Computed values

Pt on the Mg site in ordered Mg0.125Zn0.875Se (F-43m, No. 216) (atomically ordered alloy) was studied in r2SCAN meta-GGA, where its Q_Bader(Pt), q = 0 equals 0.08 e, its Q_Bader(Pt), q = -1 equals -0.10 e and its Q_Bader(Pt), q = -2 equals -0.36 e. Pt on the Ta site in ferroelectric lithium tantalate was studied in r2SCAN meta-GGA, where its Q_Bader(Pt), q = -3 equals 1.06 e.